[r2SCAN+SOC] Ti4TaRu5 (P4/mmm), (101) surface, 12.0 Å film: work function Φ = 3.70 eV
[LDA] Sc₂Cu₂Bi(101) slab (P4/mbm), 8.4 Å film: work function Φ = 3.12 eV
[r2SCAN+SOC] YOs2Si2 (I4/mmm), (100) surface, 4.1 Å film: work function Φ = 4.51 eV
[HSE06] Fe₅Co₃Pt₂(110) slab (P4/mmm), 7.7 Å film: work function Φ = 4.76 eV
[HSE06] Sr₂Ag(101) slab (I4/mcm), 7.9 Å film: work function Φ = 2.54 eV
[PBEsol] TaCuZn2, (110) film, about 8 Å thick: work function Φ = 4.42 eV
[MS0] Mg2Pd3Sn (P-3m1), (10-10) surface, 11.7 Å film: work function Φ = 3.70 eV
[r2SCAN] YNi₂CuGa₄(11-20) slab (R-3m), 6.1 Å film: work function Φ = 4.37 eV
[optB88-vdW] Pd3S2 (R32), (10-11) surface, 8.7 Å film: work function Φ = 5.07 eV
[r2SCAN+SOC] Mg2LaPd (Cmcm), (010) surface, 10.4 Å film: work function Φ = 2.76 eV
[HSE06] Y2FeNiGe4 (Amm2), (010) surface, 8.2 Å film (remark: doubtful: the cells may differ in a second way, such as a distortion that only some of them made, so their differences needn't come from the stated change): work function Φ = 3.90 eV
[SOGGA] triplatinum tetroxide (Pt₃O₄) (Pm-3n), (111) surface, 4.8 Å film: work function Φ = 5.35 eV
[LDA] GST-124 (GeSb₂Te₄) (R-3m), (10-11) surface, 11.0 Å film: work function Φ = 4.56 eV
[PBEsol] tantalum(IV) oxide (TaO₂) (P2₁/c), (001) surface, 7.6 Å film: work function Φ = 4.38 eV
[HSE06] MgZrRh(001) slab (Pnma), 12.2 Å film: work function Φ = 3.41 eV
[r2SCAN+SOC] Sr2MgAu (P4/mmm), (110) surface, 10.8 Å film: work function Φ = 2.56 eV
[r2SCAN] Ti₃WAl₂C₂(11-20) slab (P3m1), 6.0 Å film: work function Φ = 3.48 eV
[MS-PBEl] Y5AgIn4 (P4/mmm), (101) surface, 10.5 Å film: work function Φ = 3.58 eV
[HSE06] Ir₃CoSi₂(110) slab (Pmc2₁), 3.5 Å film (remark: doubtful): work function Φ = 4.90 eV
[HSE06] NiAs-type titanium(II) selenide(11-20) slab (P6₃/mmc), 6.7 Å film: work function Φ = 3.94 eV
[HSE03+SOC] In₃Te(11-20) slab (R-3m), 8.2 Å film: work function Φ = 3.96 eV
[LDA] Ni₃AgAl₄(110) slab (P4/mmm), 8.1 Å film: work function Φ = 4.78 eV
[r2SCAN] Ti6CoSe2 (P-62m), (10-10) surface, 17.8 Å film: work function Φ = 3.39 eV
[r2SCAN] La₄In₂O(100) slab (I4/mmm), 4.9 Å film: work function Φ = 2.54 eV
[r2SCAN] CrRu₂Zn(110) slab (P4/mmm), 4.1 Å film: work function Φ = 4.71 eV
[HSE06] YAgSn, (10-10)-oriented film, about 8 Å thick, with Au for the outermost Ag: work function Φ = 4.68 eV
[v2-sregTM] CaScZnGa (F-43m), (110) surface, 12.2 Å film: work function Φ = 3.42 eV
[HISS] Y₃GeTe₂(100) slab (Immm), 4.2 Å film: work function Φ = 3.12 eV
[LDA] HgPF₆Br, In_Hg center in a sheet, 25% In (remark: doubtful): work function Φ = 7.62 eV
[r2SCAN] Zr₃Cr₂N₅(100) slab (C2/m), 8.8 Å film: work function Φ = 4.25 eV
[PBEsol] CoAg₂Cu₃(11-20) slab (P-3m1), 8.0 Å film: work function Φ = 4.40 eV
[HSE06] AuNi3Sn3 (Cm), (010) surface, 10.0 Å film: work function Φ = 4.54 eV